Simulation summary

tetragonal Nb3Ir3Pt2 in P4_2/n | r2SCAN meta-GGA | shear modulus: 150 GPa | Young's modulus: 384 GPa
(110) cubic La3Bi5O12 surface in I-43m | r2SCAN meta-GGA | surface energy: 0.75 J/m²
orthorhombic RaY2Se4 in Pnma | r2SCAN meta-GGA | density: 5.71 g/cm³ | energy above competing phases: -65 meV/atom | cohesive energy: 5.11 eV/atom
rhombohedral Ti4GeN3 in R-3m | r2SCAN meta-GGA | net moment: 0.00 μB per atom
monoclinic La2Y5Hf6N15 in Cm | r2SCAN meta-GGA | calculated band gap: 0.08 eV
rocksalt NbC | r2SCAN+rVV10 | energy of formation: -0.67 eV per atom [experimental value: formation enthalpy = -33.6 kcal/mol (NaCl type, 298 K)]
α-Mg2C3 | r2SCAN meta-GGA | energy of formation: 0.06 eV per atom [experimental value: formation enthalpy = 0.165 eV/atom (298 K)]
tetragonal NaAlSnSiN4 in I-4 | a learned potential, on a structure that the potential relaxed and DFT didn't | volume by a learned potential, on a structure that it relaxed and DFT didn't: 11.72 Å³ per atom | formation energy by a learned potential, on a structure that it relaxed and DFT didn't: -0.775 eV per atom | energy above rivals by a learned potential, on a structure that it relaxed and DFT didn't: 116 meV per atom